r²SCAN gives HfNF in R-3m a ρ of 10.23 g/cc, a decomposition energy (negative if stable) of 50 meV/atom and an atomisation energy per atom of 6.84 eV per atom. r²SCAN gives Ta$_2$Cr$_3$Ge in Cmcm, #63 a ρ of 11.73 g/cc, a decomposition energy (negative if stable) of 77 meV/atom, an atomisation energy per atom of 5.16 eV per atom and a density of states at the Fermi energy of 0.36 per eV per atom. r2SCAN+rVV10 predicts that Al2Si8C9O in P3m1 has a ρ of 3.23 g/cc, a decomposition energy (negative if stable) of 60 meV/atom, an atomisation energy per atom of 6.42 eV per atom and a density of states at the Fermi energy of 0.04 per eV per atom. r²SCAN predicts that Hf$_2$WC$_3$ in P6$_3$/mmc, #194 has a ρ of 13.78 g/cc, a decomposition energy (negative if stable) of 13 meV/atom, an atomisation energy per atom of 8.03 eV per atom and a density of states at the Fermi energy of 0.02 per eV per atom. r²SCAN predicts that Hf$_3$B$_2$N$_2$ in P6$_3$/mmc, #194 has a ρ of 12.75 g/cc, a decomposition energy (negative if stable) of 19 meV/atom, an atomisation energy per atom of 7.40 eV per atom and a density of states at the Fermi energy of 0.14 per eV per atom. r²SCAN predicts that Ta3MoNi2B4 in Pmm2 has a ρ of 12.30 g/cc, a decomposition energy (negative if stable) of 15 meV/atom, an atomisation energy per atom of 7.05 eV per atom and a density of states at the Fermi energy of 0.40 per eV per atom. r²SCAN predicts that Ta$_3$CoB$_5$ in P$\bar{6}$2c, #190 has a ρ of 12.30 g/cc, a decomposition energy (negative if stable) of 71 meV/atom, an atomisation energy per atom of 7.27 eV per atom and a density of states at the Fermi energy of 0.27 per eV per atom. r²SCAN gives Hf$_6$BTe$_2$ in P$\bar{6}$2m, #189 a ρ of 12.57 g/cc, an atomisation energy per atom of 5.89 eV per atom and a density of states at the Fermi energy of 0.655 per eV per atom.